Calculations on the (100) facet of BaPd2GeAs (I4/mmm, no. 139) (8.8 Å film) with v2-sregTM yield a density of states within about 0.2 eV of the Fermi level of 0.507 states/eV per atom.
Calculations on a neutral As interstitial in InAl7P4As4 (Pm) (32-atom cell, from the pure elements) with SevenNet-l3i5 (machine-learned potential) yield a formation energy of 2.50 eV.
Calculations on Ga(Si) in SrAuSi (P-6m2, no. 187) (1 in 8) with GGA-PBEsol yield a substitution energy of 0.13 eV.
Calculations on the (100) surface of Ni3Cu2Al5 (Cmmm) (6.1 Å film) with r²SCAN yield a mean distance to the nearest neighbour of 2.459 Å, a distance between the film's outermost nuclei of 4.340 Å and a shortest distance between two atoms of 2.398 Å.